Calculated properties

r2SCAN+rVV10 predicts that tetragonal Cs2Rb2PtH4 (I4/mmm) has a volume of 26.2 Å³ per atom. HSE06 hybrid DFT gives tetragonal Cs2SrCdBr6 (I4/m) a calculated band gap of 4.55 eV. r2SCAN meta-GGA gives hexagonal LiCuAl (P-62m) a formation energy of -0.17 eV per atom. r2SCAN meta-GGA predicts that hexagonal Hf3N (P6_3/mmc) has a volume of 17.2 Å³ per atom. r2SCAN+rVV10 gives cubic Cs2Sn2O3 (Pm-3m) a calculated least direct gap of 2.17 eV. r2SCAN meta-GGA gives triclinic Sb2(AsO4)(PO4) (P-1) a formation energy of -1.70 eV per atom. HSE06 hybrid DFT predicts that olivine-type sodium tetrachlorozincate has a calculated least direct gap of 6.18 eV. r2SCAN+rVV10, from the Fermi surface gives La6Ge2I7 (C2/m) a mean plasma frequency of 1.76 eV.